rhombohedral Tl2CdCoF6 (thallium cadmium cobalt fluoride) (R-3m, rhombohedral) was studied in r²SCAN+U, where its CBM effective mass equals 0.58 m_e.

triclinic Rb2LiNp3S8 (rubidium lithium neptunium sulfide) (P1, triclinic) was studied in r²SCAN+rVV10, where its CBM effective mass equals 3.10 m_e.

triclinic C22H24N2O8 (P-1, triclinic) was studied in r²SCAN+rVV10, where its CBM effective mass equals 5.90 m_e.

Within r²SCAN, K3NpF6 (P21/c) is found to have a CBM effective mass of 0.57 m_e.

Within r²SCAN, trigonal CaEu(OH)2Br2 (P3m1, trigonal) is found to have a CBM effective mass of 0.38 m_e.

Within r²SCAN, rhombohedral CsBiO3 (cesium bismuth oxide) (R-3, rhombohedral) is found to have a CBM effective mass of 0.53 m_e.

triclinic C20H17F5N2O2 (P1, triclinic) was studied in r²SCAN+rVV10, where its CBM effective mass equals 1.40 m_e.

Within r²SCAN, rhombohedral GeF3 (R-3, rhombohedral) is found to have a CBM effective mass of 0.89 m_e.

rhombohedral SrPb3Br8 (strontium lead bromide) (R-3m, rhombohedral) was studied in r²SCAN+rVV10, where its CBM effective mass equals 0.72 m_e.

AsOCl (C2) was studied in r²SCAN+rVV10, where its CBM effective mass equals 0.97 m_e.

trigonal Rb3TlCr2O8 (rubidium thallium chromium oxide) (P-3m1, trigonal) was studied in r²SCAN, where its CBM effective mass equals 4.90 m_e.

Within r²SCAN+rVV10, triclinic C8H10F3N3O3 (P-1, triclinic) is found to have a CBM effective mass of 6.90 m_e.

Within r²SCAN+rVV10, triclinic C26H38N4NiO4 (P-1, triclinic) is found to have a CBM effective mass of 8.80 m_e.

tetragonal scandium tellurate (P42/mnm, tetragonal) was studied in r²SCAN, where its CBM effective mass equals 1.70 m_e.

PbTm2S4 (Pnma) was studied in r²SCAN, where its CBM effective mass equals 1.70 m_e.

cubic Fr2KGaCl6 (francium potassium gallium chloride) (Fm-3m, cubic) was studied in r²SCAN+rVV10, where its CBM effective mass equals 0.59 m_e.

Within r²SCAN+rVV10, monoclinic C4HBr2NO2 (P21/c, monoclinic) is found to have a CBM effective mass of 6.50 m_e.

Within r²SCAN, trigonal CsKB8O12F2 (P321, trigonal) is found to have a CBM effective mass of 0.55 m_e.

Within r²SCAN+rVV10, monoclinic K2Sc2ZrS6 (potassium scandium zirconium sulfide) (C2/m, monoclinic) is found to have a CBM effective mass of 0.80 m_e.

monoclinic Cs2Li2PuO4 (cesium lithium plutonium oxide) (C2/m, monoclinic) was studied in r²SCAN, where its CBM effective mass equals 38.00 m_e.

Within r²SCAN+rVV10, Cs5Am2S4ICl8 (Immm) is found to have a CBM effective mass of 49.00 m_e.

triclinic Li3FeIrO5 (lithium iron iridium oxide) (P-1, triclinic) was studied in r²SCAN+U, where its CBM effective mass equals 41.00 m_e.

Within r²SCAN, tetragonal LiBaAgGeS4 (I-4, tetragonal) is found to have a CBM effective mass of 0.49 m_e.

Within r²SCAN+U, NiV2(NH3)2O6 (Pnma) is found to have a CBM effective mass of 2.50 m_e.

monoclinic C6H8N2O4 (P21/c, monoclinic) was studied in r²SCAN+rVV10, where its CBM effective mass equals 6.40 m_e.

Within r²SCAN, monoclinic SrGa2GeO6 (C2/c, monoclinic) is found to have a CBM effective mass of 0.38 m_e.

monoclinic MnPtS4 (manganese platinum sulfide) (C2/m, monoclinic) was studied in r²SCAN+rVV10, where its CBM effective mass equals 0.92 m_e.

monoclinic Li3SrP2 (lithium strontium phosphide) (C2/m, monoclinic) was studied in r²SCAN, where its CBM effective mass equals 0.62 m_e.

rhombohedral SnP2Se6 (R3, rhombohedral) was studied in r²SCAN+rVV10, where its CBM effective mass equals 0.27 m_e.

monoclinic Ca2Bi2O2S3 (C2/m, monoclinic) was studied in r²SCAN, where its CBM effective mass equals 0.45 m_e.

Within r²SCAN+U, monoclinic BaMn2Si2O7 (C2/c, monoclinic) is found to have a CBM effective mass of 0.45 m_e.

orthorhombic K3Ir(CN)6 (Pbcn, orthorhombic) was studied in r²SCAN, where its CBM effective mass equals 2.80 m_e.